Calculated properties

With r2SCAN, we obtain for an O atom (bonded to 2 In and 1 Zn; 3.10 Å from the defect) at an O vacancy with one H 2.5 Å away (charge -1; as H on metal; the missing O was bonded to 3 In; the metals nearest to the vacant site are In at 1.9 Å, In at 2.2 Å, In at 2.4 Å, In at 2.5 Å and Ga at 3.6 Å) in amorphous 5:1:6 indium-gallium-zinc oxide (remark: not checked against measurements; a learned potential made the glass; it may ionize in a larger cell; metals trap two of the electrons, and in HSE06 such forms are almost never as stable as charge +1; includes a lasting rearrangement of the glass; without the cell's charged background, about 0.2 eV higher per unit of positive charge; with the core hole its sign may differ) an initial-state O 1s binding-energy shift (relative to its element's mean in the defect-free film) of -0.42 eV and an initial-state O 1s binding-energy shift (relative to the same atom without the defect) of 0.04 eV.

Calculations on Mn on La's site in hexagonal La2O3 in P-3m1 (charge +1, spin 3/2, about Cs symmetry, nucleus: Mn with 4 O at 1.76 to 1.83 Å, part of the defect and with the most spin) with PBEsol on HSE06 geometries (remark: this charge is never the stable one) yield a net spin on the atom (in its Voronoi cell) of 2.533 electrons.

Calculations on a Tc_Al center in AlN (charge -2, spin 2, about Cs symmetry, nucleus: N with 3 Al at 1.81 to 1.82 Å and 1 Tc at 2.28 Å, 2.28 Å from the atom with the most spin, mean of 2 alike) with HSE06 yield a net p spin on the atom (in its PAW sphere) of 0.040 electrons.

Calculations on the gas-phase proton-transfer reaction SiH₂I₂ + HBr → SiH₂BrI + HI with PBE0-D3(BJ)//ωB97X-D3(BJ) yield a reaction enthalpy at 298 K of -7.1 kJ/mol.

Calculations on an O atom (of a hydroxyl; neighbours Zn at 1.98 Å (which has 4 O), Zn at 2.12 Å (4 O), Zn at 2.25 Å (3 O); H at 0.994 Å; 0.99 Å from the defect) at interstitial H (charge -1; as a hydroxyl; nearest metals Zn at 2.5 Å, Zn at 2.5 Å, Zn at 2.8 Å, Zn at 2.9 Å and Ga at 3.0 Å) in amorphous Ga-Zn oxide (Ga:Zn = 1:5) with HSE06 on r2SCAN geometries (remark: such values missed their lab check; a learned potential made the glass; metals trap two of the electrons, and in HSE06 such forms are almost never as stable as charge +1; includes a lasting rearrangement of the glass) yield a quadrupole coupling C_Q of ¹⁷O of -4.23 MHz and a field-gradient asymmetry η of 0.43.

Calculations on interstitial B in the Rh(100) subsurface (B areal density 1.7 nm⁻², energetically preferred site between 2.15 and 4.3 Å deep) with rev-vdW-DF2 yield a height of B above the clean surface's top atoms of -3.67 Å, a distance from B to the nearest Rh of 2.03 Å and a Bader charge of B of 0.31 e.

Calculations on CH₄ on the Al-terminated (100) surface of NiAl with optB88-vdW//rev-vdW-DF2 (remark: the same calculation in rev-vdW-DF2 missed its lab check on binding energies) yield a harmonic free energy of adsorption at 10 Pa (200 °C) of 0.65 eV, a harmonic free energy of adsorption at 10 Pa (300 °C) of 0.80 eV and a harmonic free energy of adsorption at 10 Pa (400 °C) of 0.94 eV.

With HSE06, we obtain for the (F_O–Ga_Zr) defect complex in m-ZrO₂ (most stable configuration of each charge state) (remark: not checked against measurements) a lowest principal value of the elastic dipole (positive if it expands the crystal) (charge 0) of -6.9 eV, a middle principal value of the elastic dipole (positive if it expands the crystal) (charge 0) of -2.1 eV and a highest principal value of the elastic dipole (positive if it expands the crystal) (charge 0) of 2.2 eV.

With ωB97M-V//r2SCAN+rVV10, we obtain for the etch step CHF3(g) → CHF2 (on 1 O) + F (on 1 Ga), with the surface's O-Ga parted (CHF3 breaking its C-F bond) on bare amorphous InGaZnO4 (1.16 nm² cell) (remark: not checked against measurements; one patch of a glass that a learned potential made) an adsorption energy before reaction (negative if bound) of -0.74 eV and a reaction energy (from the separated reactants to the product) of -1.97 eV.

With HSE06 on r2SCAN geometries, we obtain for an O atom (bonded to 1 In, 1 Ga and 2 Zn at 1.87 to 2.38 Å) in amorphous 2:3:1 indium-gallium-zinc oxide (defect-free, melt-quenched sample 4) (remark: such values missed their lab check; a learned potential made the glass) a quadrupole coupling C_Q of ¹⁷O of -2.79 MHz.

With PBEsol on r2SCAN geometries, we obtain for a single interstitial Co atom in a-Si₄O₅N₂ (most stable site in each amorphous cell, cell-averaged) (remark: not checked against measurements; a learned potential made the glass; charge or spin leaves the guest in some cells; an electronic state is unsure; inside a band) a transition level above valence band (+3/+2) of -1.12 eV.

Calculations on the (C_O–P_Si) defect complex in alpha-quartz SiO₂ in P3₂21 (M_tot = 1 μ_B at q = +2, M_tot = 2 μ_B at q = +1, metastable state at q = +1) with DD-r2SCAN (remark: one charge is never the lowest (negative U); it has rearranged away from the named sites; the pair isn't bound at some charges) yield a transition level above valence band (+2/+1) of 4.97 eV and a transition level below conduction band (+2/+1) of 5.61 eV.